DFT results

With HSE06, we obtain for ZrTaPtGe2 (Cm, monoclinic) a computed band gap of 0.00 eV.
With HSE06, we obtain for the (100) surface of avogadrite (KBF4) (Pnma) (13.0 Å film) a computed band gap of 9.14 eV.
With r2SCAN+D3(BJ)-ATM, we obtain for the (100) surface of In5GaAs2Sb4 (C2, monoclinic) (13.4 Å film) a computed band gap of 0.48 eV.
Calculations on a film with its surfaces parallel to the (100) planes of KMnF3 (about 9 Å thick, with Br for the outermost F) with PBEsol yield a computed band gap of 1.49 eV.
With WC, we obtain for the (110) surface of PtNi2CuAl2 (P4mm, tetragonal) (8.2 Å film) a computed band gap of 0.00 eV.
With MS-B86bl, we obtain for the (11-20) surface of TaNbC (P3m1, trigonal) (6.2 Å film) a computed band gap of 0.00 eV.
With N12, we obtain for AgCuAl2Te4 (I-42m, tetragonal) a computed band gap of 0.65 eV.
Calculations on MgEr2 (I4/mmm, tetragonal) with PBEsol+U yield a computed band gap of 0.00 eV.
With r2SCAN+D3(BJ)-ATM+SOC, we obtain for the (001) surface of Mg2Y (I41/amd, tetragonal) (13.8 Å film) a computed band gap of 0.00 eV.
With HSE06, we obtain for the (11-20) surface of ScCuIn (P63/mmc) (4.5 Å film) a computed band gap of 0.00 eV.
With r2SCAN+SOC, we obtain for the (010) surface of Sc6Te2Se (C2/m) (7.6 Å film) a computed band gap of 0.00 eV.
With HSE06, we obtain for LiLuPtGe (F-43m, cubic) a computed band gap of 0.81 eV.